| Crystal | Space group | System | Theory | Mean distance to the nearest neighbour [Å] | Distance between the film's outermost nuclei [Å] | Shortest distance between two atoms [Å] |
|---|---|---|---|---|---|---|
| ErPt | Pnma | (100) surface, 3.5 Å film | DFT-PBEsol | 2.751 | 2.232 | 2.751 |